Simulation summary

HSE06 on r2SCAN geometries run on a-InGaZnO4 obtained at a quenching rate of 270 K ps⁻¹, O atom (bonded to 3 In and 1 Ga; 2.82 Å from the defect) at an O vacancy (charge +2; the missing O was bonded to 1 In and 2 Zn; nearest metals Zn at 1.9 Å, Zn at 2.3 Å, In at 2.4 Å, Zn at 3.3 Å and In at 3.3 Å) (remark: such values missed their lab check; a learned potential made the glass) finished: ¹⁷O quadrupole coupling constant (C_Q) = -2.90 MHz